Computed values

Within r2SCAN+rVV10 shifted to the HSE06 gap, LiBaNdS3 in Pnma is found to have a refractive index extrapolated to infinite wavelength of 2.27, an optical dielectric constant of 5.15, a 589 nm refractive index of 2.39, a Δn (long-wavelength limit) of 0.073, a birefringence at 589 nm of 0.093 and a direct absorption edge (α = 1 μm⁻¹) of 3.15 eV.
Na$_{3}$CeY$_{3}$Se$_{8}$ in R$\bar{3}$m was studied in r2SCAN+rVV10 shifted to the HSE06 gap, where its refractive index extrapolated to infinite wavelength equals 2.38, its optical dielectric constant equals 5.66, its 589 nm refractive index equals 2.62, its Δn (long-wavelength limit) equals 0.196, its birefringence at 589 nm equals 0.317 and its direct absorption edge (α = 1 μm⁻¹) equals 2.36 eV.
In experiments on B4C (trigonal, R-3m), the refractive index is 3.231 (at 589 nm). B$_{4}$C in Cm was studied in r2SCAN shifted to the HSE06 gap, where its refractive index extrapolated to infinite wavelength equals 2.58, its optical dielectric constant equals 6.64, its 589 nm refractive index equals 2.66, its Δn (long-wavelength limit) equals 0.051, its birefringence at 589 nm equals 0.056 and its V-number equals 27.
Within r2SCAN+rVV10 shifted to the HSE06 gap, CsHg3Cl7 in C2/m is found to have a refractive index extrapolated to infinite wavelength of 1.93, an optical dielectric constant of 3.72, a 589 nm refractive index of 1.98, a Δn (long-wavelength limit) of 0.285, a birefringence at 589 nm of 0.317 and a V-number of 23.